Task: estimate the r2SCAN on r2SCAN+rVV10 geometries result for the reaction Si-N + H2S → Si-SH + H-N of one molecule with one Si-N bond in amorphous-phase Si<sub>3</sub>N<sub>4</sub> (at one 1.81 Å bond picked as typical, with the attacked Si bonded to 4 N, and the leaving N to 3 Si at angles of 114° and 125° to the bond) (remark: not checked against measurements; a learned potential made the glass; other bonds change too).
Answer: energy of the unreacted molecule adjacent to the bond vs. the isolated molecule and guest-free glass 4.32 eV

Task: estimate the LAK on r2SCAN geometries result for an O atom (bonded to 1 In and 2 Ga; 2.92 Å from the defect) at an O vacancy holding two H (charge +2; as one H on metal and a hydroxyl; the missing O was bonded to 1 In, 1 Ga and 1 Zn; nearest metals In at 2.0 Å, Ga at 2.0 Å, Zn at 2.5 Å, Zn at 2.9 Å and Ga at 2.9 Å) in amorphous InGaZnO<sub>4</sub> cooled from the melt at 3 K/ps (remark: such values missed their lab check; a learned potential made the glass).
Answer: ¹⁷O C_Q 4.68 MHz

Task: estimate the r2SCAN+rVV10 result for a shorted capacitor of wurtzite Al0.75Sc0.25N (0001) between Zr-ended ZrN(111) electrodes (8 cation planes thick, ordered alloy with zigzag chains of the rarer cation, rock-salt ZrN strained to fit the film, abrupt single-domain model, at the interface that the polarization points away from) (remark: not checked against measurements).
Answer: 2D density of Sc(film)···Zr(electrode) close contacts 8.4 per nm², minimum distance between Sc in the film and Zr in the electrode 3.03 Å and ⟨d⟩ of Sc(film)–Zr(electrode) contacts 3.06 Å

Q: What does r2SCAN ΔSCF on r2SCAN+rVV10 geometries give for an N atom (in NH2; bonded to 2 H, and to 2 Ru of the surface) of the adsorbed product of the step NH3 → NH2* + H* (NH3 dissociates at a bond to H) on (0001) face of ruthenium with 25% of its hcp hollows filled by oxygen in a 2×2 superstructure (coverage 0.99 per nm²) (remark: the product may have lower forms)?
A: The binding energy of the N 1s photoemission line (zero at the Fermi level, calibrated using one measured line) is 397.93 eV.